Computed values

According to r²SCAN with HSE06 band edges, lanthanum at the strontium position (LaSr) in strontium calcium oxide Sr4CaO5 [I4/m] (at the allowed chemical potentials that minimize its formation energy) (remark: further charges may be stable) has a defect formation energy with EF halfway between the VBM and CBM of -1.64 eV. According to r²SCAN+rVV10 with HSE06 band edges, sulfur at the arsenic position (SAs) in barium gallium arsenide BaGa2As2 [P21/c] (4e (0.29, 0.11, 0.97), under optimal growth conditions for forming this defect) (remark: further charges may be stable) has a defect formation energy with EF halfway between the VBM and CBM of 1.32 eV.